SevenNet-l3i5 (machine-learned potential) run on FeCuCa2O3S (100) (P4/nmm, no. 129), 7.5 Å film finished: surface energy = 0.65 J/m2
PBEsol run on Sn2AuSb (11-20) (R3m, no. 160), 4.1 Å film finished: density of states N(E) averaged over approximately EF ± 0.2 eV = 0.512 states/eV per atom
PBEsol run on InSb2 (P6/mmm, no. 191) finished: volume per atom = 26.9 A^3/atom
PBEsol run on Cu5Pt4Ge (P-1, no. 2) finished: density of states N(E) averaged over approximately EF ± 0.4 eV = 0.350 states/eV per atom
r²SCAN run on ZnLa3O (Imma, no. 74), neutral C_i defect, 30-atom cell, from the pure elements (remark: doubtful: the cell, or its vacuum, may be too small for this result) finished: defect formation enthalpy ΔHf = -0.12 eV
vdW-DF-cx run on brownmillerite In2Sr2O5, K_Sr defect, 12.5% K (remark: doubtful: the moment doesn't fit the electron count, so bands are partly filled on this k-mesh) finished: net spin magnetization integrated over the cell = 0.665 μ_B, largest local magnetic moment (spin contribution) = 0.094 μ_B
HSE06 run on Al4P2AsSb (I-4, no. 82), Si_P defect (site 1 of 2), 1 in 8 finished: computed gap between the highest occupied and lowest unoccupied levels = 0.000 eV, largest local magnetic moment (spin contribution) = 0.170 μ_B
LDA run on CrSbS3 (chromium antimony trisulfide) (Pnma, no. 62), (001) surface plane, 12.5 Å film finished: E_vac − E_CBM = 4.42 eV
PBEsol+D3 run on Ag3AsSe4 (Pmn21) finished: computed band gap = 0.00 eV
SevenNet-0+D3(BJ) (machine-learned potential) run on ordered Mg0.5Cd0.5I2 (P2/m, no. 10) finished: lowest ω_opt(Γ) (< 0 if imaginary) = 43.54 cm-1
rVV10 run on Be2Cl3I (Cm), neutral Cl vacancy (site 1 of 3), 36-atom cell finished: net spin magnetization integrated over the cell = 1 μ_B, largest local magnetic moment (spin contribution) = 0.148 μ_B
r²SCAN run on Zn9Sc2Ca (100) (C2/m, no. 12), 4.3 Å film finished: surface energy = 1.26 J/m2
PBEsol run on TiNb4 (C2/m) finished: lowest ω_opt(Γ) (< 0 if imaginary) = 92.28 cm-1
r²SCAN run on MnCoLaSr2O7 (I4mm, no. 107), F_O defect (next to 1 Co and 1 Mn), 1 in 28 (remark: doubtful: the cells may be in different spin or electronic states, so their differences needn't come from the stated change) finished: density of states N(E) averaged over approximately EF ± 0.4 eV = 0.224 states/eV per atom, degree of spin polarisation around EF = -54.58 %, net spin magnetization integrated over the cell = 20.88 μ_B, largest local magnetic moment (spin contribution) = 3.090 μ_B
PBEsol+DMFT run on Ni3CoCa2As4 (P-4m2, no. 115), neutral Co_As defect (site 1 of 3), 30-atom cell finished: largest persistent d-electron local moment in the paramagnet = 1.384 μ_B, maximum instantaneous local moment of a d shell = 1.733 μ_B
MACE-MPA-0 (machine-learned potential) run on Ni5Pd2Fe (100) (I4/mmm, no. 139), 3.6 Å film finished: surface energy = 1.81 J/m2